First-principles data

| compound | functional | result |
|---|---|---|
| orthorhombic Cu2CdSiS4(010)/trigonal hafnium disulfide (0001) junction | r²SCAN+rVV10 with HSE06 band edges | hole barrier from Cu2CdSiS4 into HfS2 0.82 eV; electron barrier from HfS2 into Cu2CdSiS4 1.33 eV |
| NbCr2/4H-SiC(000-1) stack | DFT (r2SCAN) | interface energy E_int 1.82 J/m^2 |